hafnium titanium silicide HfTi<sub>2</sub>Si<sub>3</sub> (C2, no. 5) by r2SCAN → calculated band gap 0.00 eV
Li-Mg-Co-Pb compound LiMgCoPb (F-43m, no. 216) by LDA → DOS near E<sub>F</sub> (about ±0.2 eV) 0.742 states/eV per atom, mean Fermi velocity ⟨v<sub>F</sub>⟩ 4.250 10⁵ m/s